DFT results

* H2O(ads) on Cl-precovered Ru(0001) with an Cl areal density of 5.9 × 10^14 cm⁻², surface cell area 1.02 nm²: rev-vdW-DF2 minimum adsorbate–surface O–Ru distance 2.24 Å, oxygen–hydrogen bond length in the adsorbate 0.98 Å